formula; space group; functional; remark; result
Pr₂H₂Br₃Cl; P3m1; r2SCAN+rVV10; 4f levels left out; "energy above the ground-state hull 1 meV atom⁻¹; density ρ 4.87 g/cc"
Zr₄AuGe (zirconium gold germanide); P4/mcc; r2SCAN; -; "width of the hyperbolic region 0.00 eV; average interband dielectric loss factor ε″ over the 800–2500 nm band 41"
orthorhombic Zn₂BaAs₂; -; r2SCAN; -; "modulus of elasticity in shear 34.6 GPa; E 86.9 GPa; Poisson's ratio (μ) 0.26; density ρ 5.99 g/cc; K 58.8 GPa; Ranganathan–Ostoja-Starzewski anisotropy index 0.14"
Ti2Nb3Al4; C2/m; r2SCAN; -; "unscreened plasma frequency 2.93 eV; Fermi velocity vF (rms) 3.23 ×10⁵ m/s; product of resistivity and mean free path 20.2 ×10⁻¹⁶ Ω m²; ωp,min 2.47 eV; largest principal plasma frequency 3.36 eV; electrical resistivity times electron mean free path (ρ·λ) for transport along the best axis 15.9 ×10⁻¹⁶ Ω m²"
TlInCr₂O₈ (thallium indium chromium oxide); C2/m; r2SCAN; -; "calculated direct band gap 2.67 eV; calculated band gap with SOC 2.57 eV"
Pd₄Cu₅Ge (palladium copper germanide); P1̄; r2SCAN; -; "palladium 4d occupation number per atom 9.4; centre of gravity of the occupied Pd 4d states with respect to the Fermi energy -3.25 eV; copper 3d occupation number per atom 9.8; centre of gravity of the occupied Cu 3d states with respect to the Fermi energy -2.58 eV; germanium 4s occupation number per atom 1.5; centre of gravity of the occupied Ge 4s states with respect to the Fermi energy -9.40 eV"
Au₂NpBr₆ (gold neptunium bromide); C2/c; r2SCAN+rVV10; -; spontaneous magnetization 0.12 T
Ti₃Pd₂Si₃ (titanium palladium silicide); Cmcm; r2SCAN; -; "CIE L* 76; CIELAB a* 0.00; b* coordinate in CIELAB colour space 3; C* 3"